cubic GaCoMo (space group F-43m, cubic) was studied in GGA-PBEsol, where its bulk modulus B_0 equals 204 GPa.
monoclinic Al2Pt8Rh (space group C2/m, monoclinic) was studied in PET-OMat-S (machine-learned potential), where its bulk modulus B_0 equals 218 GPa.
Hf2Ni3 (space group Cmce) was studied in PET-OMat-S (machine-learned potential), where its bulk modulus B_0 equals 162 GPa.
tetragonal Bi4Sc3ZrCd4 (space group I-42m, tetragonal) was studied in MACE-MPA-0 (machine-learned potential), where its bulk modulus B_0 equals 44 GPa.